Calculated properties

monoclinic (P21/c) ZrO2 with Ca on 6.25% of the cation sites and Mo on 6.25% of the cation sites (stress-free, one quasi-random Zr28Ca2Mo2O64 cell) was studied in r²SCAN+rVV10, where its Ca effective coordination number equals 6.7, its mean bond distance of Ca to its bonded neighbours equals 2.289 Å, its Zr effective coordination number equals 6.6, its mean bond distance of Zr to its bonded neighbours equals 2.139 Å, its Mo effective coordination number equals 6.0 and its mean bond distance of Mo to its bonded neighbours equals 1.959 Å. antipolar orthorhombic (Pbca) ZrO2 with Ca on 6.25% of the cation sites and compensating vacancies on 3.12% of the O sites (clamped to the polar phase's (001) plane at +2% biaxial strain, in its own lowest orientation, one quasi-random Zr30Ca2O62 cell) was studied in r²SCAN+rVV10, where its Ca effective coordination number equals 5.9, its mean bond distance of Ca to its bonded neighbours equals 2.330 Å, its Zr effective coordination number equals 6.6, its mean bond distance of Zr to its bonded neighbours equals 2.150 Å, its O effective coordination number equals 3.4 and its mean bond distance of O to its bonded neighbours equals 2.153 Å.